DFT results

At the HSE06+SOC level, C in a void of the film (site 2, with 1 Ti as neighbours) at a contact of amorphous Ti0.50Si0.50 on Si, sample 4 shows a segregation energy from the bulk of -1.07 eV and a shift of the electron barrier of 0.262 eV.
At the the mean of r2SCAN and BEEF-vdW level, oxygen on a monolayer of Co on Cu on Co(0001) at -2% strain shows a O adsorption energy at 1/4 ML of -2.65 eV, a change in work function at 1/4 ML of 0.34 eV and an energy of swapping the top two layers under oxygen of 0.41 eV/atom.
According to DFT-r2SCAN, B-doped a-Ti0.50Si0.50/Si contact sample 13 (dopant on Si site 1, layer 1, coordination: 2 Ti + 3 Si) has a volume added by the dopant of -5.90 Å³, an energy left once the dopant is taken out of 0.00070 eV and a volume change left once the dopant is taken out, in size of 0.26 Å³.
At the r2SCAN (VASP, on a learned potential's structure, cutoff ev: 450, mesh ang: 45) level, a Σ17(530) grain boundary in Cu shows a boundary energy of 0.94 J/m².
According to r2SCAN (VASP, on a learned potential's structure, cutoff ev: 450, mesh ang: 32, semicore: True), a Σ5(310) grain boundary in Mo with a vacancy at the tight site has a segregation energy per defect of -3.04 eV and a boundary energy of 1.88 J/m².
At the RPA (VASP) level, oxygen on a monolayer of Ta on Nb(110) shows a O adsorption energy from 1/2 to 1 ML of -3.99 eV.
According to DFT-HSE06, the Si(110)/SiO2 interface (model C, -0.1% applied strain) with an atom of sulfur migrating along Si³⁺–O–Si⁴⁺ (bridge 12, bridging angle 136°) has a formation energy relative to the atom in crystalline Si of 2.90 eV, an energy change in the hop of -0.100 eV and a migration barrier of 0.87 eV.
According to the mean of r2SCAN and BEEF-vdW, the oxygen adlayer formed by 10 langmuirs of O2 at 370 K on Rh(111) strained by -2% has an adsorption energy of the last O atoms of -1.75 eV and a mean O adsorption energy of -1.81 eV.
According to r2SCAN (our DFT code, on a learned potential's structure, grain ang: 15, mesh ang: 45, relaxed ang: 10), a Σ5(210) grain boundary in Mo with O for its tight atom has a segregation energy per defect of -2.94 eV.
According to the mean of r2SCAN and BEEF-vdW, O2 on Zr(0001) precovered with 1/2 ML O has a O2 dissociation barrier of 0.00 eV, a O2 dissociative adsorption energy of -10.95 eV and a work function before O2 arrives of 4.22 eV.
At the RPA (VASP, free layers: 2, k points: 12, layers: 4) level, an O adlayer on a monolayer Pt film on the Pd(111) substrate shows a O adsorption energy from 1/2 to 1 ML of 0.69 eV.
According to HSE06 (CP2K, on relaxed structures), H hopping along Si⁰-Si²⁺-O at a thick Si(001)/SiO2 interface, model G (entry 29: Si-Si 2.33 Å, Si-O-Si 138°) has a formation energy relative to the atom in crystalline Si of 0.03 eV.
At the the mean of r2SCAN and BEEF-vdW level, an O adlayer on a monolayer Ir film on the Rh(111) substrate (remark: may be unconverged) shows a change in work function at 1/4 ML of 0.27 eV.
According to the mean of r2SCAN and BEEF-vdW, O adsorbed on monolayer W on Mo(110) under -2% strain has a O adsorption energy at 1/4 ML of -3.99 eV, a O adsorption energy from 1/4 to 1/2 ML of -3.90 eV, a O adsorption energy from 1/2 to 1 ML of -3.40 eV, a change in work function at 1/4 ML of -0.07 eV, a upright O vibration at 1/4 ML of 519 cm⁻¹ and an energy of swapping the top two layers under oxygen of -0.12 eV/atom.
According to CCSD(T) at the basis limit, the insertion reaction of Ga(CH3) with the H3Si–SiH3 σ bond has an insertion barrier of 95.20 kJ/mol, a reaction energy of -80.48 kJ/mol and a singlet-triplet gap of the attacker of 222.51 kJ/mol.
At the r2SCAN (VASP, unrelaxed, k points: 6) level, S-doped a-Ti0.50Si0.50/Si contact sample 11 (dopant on Si site 3, layer 1, coordination: 6 Ti + 2 Si) shows a segregation energy from the bulk of -1.81 eV and a shift of the electron barrier of -0.031 eV.
At the DFT-r2SCAN level, a Σ17(410) copper grain boundary with the atom at the large-volume site removed and the atom at the small-volume site replaced by sulfur shows an excess volume of 1.33 Å and a specific resistance of 0.739 fΩ m².
At the r2SCAN (VASP, unrelaxed, k points: 4) level, P substituting for Si in atomic plane 3 of the interface between amorphous Ti0.33(Si,Ge)0.67 and Si0.5Ge0.5 (site 1, coordinated by 1 Ge and 3 Si, sample 3) shows a segregation energy from the bulk of -0.69 eV and a shift of the electron barrier of -0.710 eV.
According to LDA (CP2K, on a learned potential's structure), a (10-12) grain boundary in Ru with S for its roomy atom has a specific resistance of 0.697 fΩ m².
At the kinetic Monte Carlo on the mean of r2SCAN and BEEF-vdW level, oxygen on Ti(0001), after 10 L of O2 at 450 K shows an oxygen coverage of 0.49 ML.
At the r2SCAN (our DFT code, unrelaxed, k points: 2) level, Ga_Ge at the a-Ti0.50(Si,Ge)0.50/Si0.5Ge0.5 contact (plane 4, site 3, 1 Ge + 3 Si neighbours, sample 4) shows a segregation energy from the bulk of -0.26 eV and a shift of the electron barrier of 0.598 eV.
According to r2SCAN (our DFT code, on VASP's structure, k points: 4), Al substituting for Si in atomic plane 2 of the interface between amorphous Ti0.50(Si,Ge)0.50 and Si0.5Ge0.5 (site 2, coordinated by 2 Ge and 2 Si, sample 3) has a segregation energy from the bulk of -0.52 eV and a shift of the electron barrier of 0.220 eV.
At the DFT-r2SCAN level, the second configuration of the (11-24) grain boundary in ruthenium shows a boundary energy of 2.081 J/m², an excess volume of 0.269 Å and a specific resistance of 0.73 fΩ m².
At the r2SCAN (CP2K, relaxed, arrangements: 3) level, As migration along Si³⁺–O–Ge (Ge substituting for Si³⁺) at the Si(001)/SiO2 interface (model B, across bridge 6, Si–O–Si angle 137°) shows a formation energy relative to the atom in crystalline Si of 3.97 eV.
According to r2SCAN (our DFT code, on a learned potential's structure, coarse mesh), a Σ5(310) grain boundary in Cu (structure 2) with C at interstitial site 2 has a segregation energy per defect of -0.14 eV.
According to r2SCAN (VASP, unrelaxed, k points: 2), Se for Si in the film (site 13, with 6 Ti and 1 Si as neighbours) at a contact of amorphous Ti0.50Si0.50 on Si, sample 8 has a segregation energy from the bulk of -2.47 eV and a shift of the electron barrier of -0.025 eV.
According to r2SCAN (VASP, relaxed, cutoff ev: 600, force limit: 0.04, mesh: 3, smearing ev: 0.05), Li hopping along Si⁰-Si²⁺-O at a Si(001)/SiO2 interface, model A (entry 10: Si-Si 2.37 Å, Si-O-Si 138°) at +6.0% strain has an energy change in the hop of -0.570 eV.
At the BEEF-vdW (Quantum ESPRESSO, free layers: 2, k points: 12, layers: 4) level, an O adlayer on a monolayer Pd film on the Ru(0001) substrate shows a O adsorption energy at 1/4 ML of -0.58 eV and a upright O vibration at 1/4 ML of 445 cm⁻¹.
At the r2SCAN (our DFT code, on a learned potential's structure) level, a Σ7(123) grain boundary in Cu with O in hole 1 shows a specific resistance of 0.8 fΩ m².
At the BEEF-vdW (VASP, cutoff ev: 600, free layers: 3, k points: 12, layers: 6, spin orbit: False) level, an O adlayer on a monolayer Zn film on the Os(0001) substrate shows a O adsorption energy at 1/4 ML of -1.82 eV and a upright O vibration at 1/4 ML of 402 cm⁻¹.
At the r2SCAN (CP2K, on a learned potential's structure, mesh ang: 28, transmission mesh ang: 130) level, the Mo Σ13(510) GB with interstitial S at site 3 shows a specific resistance of 1.084 fΩ m².
At the BEEF-vdW (Quantum ESPRESSO, free layers: 2, k points: 12, layers: 4) level, oxygen adsorbed on Os(0001) strained by +0.5% shows a O adsorption energy from 1/2 to 1 ML of -1.49 eV.